monoclinic ZrO2 (P21/c), F–Ti complex (F(O)–Ti(Zr)), charge 0, spin 1/2, on the O site with 3 Zr at a mean 2.09 Å, about C1 symmetry, nucleus: Zr with 7 O at 2.07 to 2.26 Å, 3.41 Å from the atom with the most spin / DFT-HSE06 (remark: hardly checked against measurements for such a metal; the isotropic part lacks core polarization) / axial ⁹¹Zr hyperfine coupling b (A∥ = a + 2b) 0.22 MHz
ordered Hf0.5Zr0.5O2 (Pc), W–vacancy complex (W(Hf)–V(O)), polar orthorhombic phase, Hf and Zr in alternate (001) planes, charge +1, spin 1/2, on the O site with 2 Hf and 2 Zr at a mean 2.19 Å, about C1 symmetry, nucleus: Zr with 6 O at 2.06 to 2.23 Å, 3.41 Å from the atom with the most spin / PBEsol on HSE06 geometries (remark: hardly checked against measurements for such a metal; the isotropic part lacks core polarization) / axial ⁹¹Zr hyperfine coupling b (A∥ = a + 2b) 0.83 MHz